Calculated properties

formula, space group, system, functional, remark, formation energy [eV/atom]
In2Al3As5, Imm2, -, vdW-DF2, -, -0.51
GeSiO4, C2, -, GGA-PBEsol, -, -2.27
inverse perovskite Ba3PbO, -, -, GGA-PBE, -, -1.38
TaNbW2SeS7, Pm, -, PBE+D3(BJ), -, -1.02
CdAs2O6, P-31m, -, SevenNet-l3i5+D3(BJ) (machine-learned potential), -, -1.31
InSbSe3, -, sheet, GGA-PBE, -, -0.38
MgCdCr4Se8, F-43m, -, GGA-PBEsol, -, -0.59
HfSiGeN4, Cm, -, GGA-PBEsol, doubtful, -0.81